DFT results

3C-SiC in F-43m, interstitial C, 3C polytype, charge +1, spin 1/2, about D2 symmetry, nucleus: Si with 4 C at 1.86 to 1.89 Å, 4.4 Å from the atom with the most spin, mean of 4 alike / HSE06 (remark: the isotropic part lacks core polarization) / isotropic ²⁹Si hyperfine coupling a -14.2 MHz / axial ²⁹Si hyperfine coupling b (A∥ = a + 2b) -1.56 MHz